{"formula": "ordered CuS0.5Te0.5", "sg": "P4mm", "case": "2D slab, 1L nanosheet", "xc": "PBE+D3(BJ)", "average nearest-neighbor distance ⟨d_NN⟩ [Å]": 2.374, "thickness excluding van der Waals radii [Å]": 3.391, "unit-cell edge length a [Å]": 3.583}
{"formula": "GeSi2C2Sn", "sg": "I-4m2", "case": "(100) facet, 6.9 Å slab", "xc": "r2SCAN", "average nearest-neighbor distance ⟨d_NN⟩ [Å]": 2.003, "slab thickness between the outermost nuclei [Å]": 5.621, "shortest nearest-neighbor distance [Å]": 1.812}
{"formula": "face-centered cubic Au", "case": "(111) facet, 9.5 Å slab", "xc": "r2SCAN", "average nearest-neighbor distance ⟨d_NN⟩ [Å]": 2.904, "slab thickness between the outermost nuclei [Å]": 7.133, "shortest nearest-neighbor distance [Å]": 2.890}
{"formula": "ordered K0.8Na0.2Cl", "sg": "I4/m", "case": "(001) facet, 6.1 Å slab", "xc": "PBEsol", "average nearest-neighbor distance ⟨d_NN⟩ [Å]": 2.935, "slab thickness between the outermost nuclei [Å]": 3.068, "shortest nearest-neighbor distance [Å]": 2.784}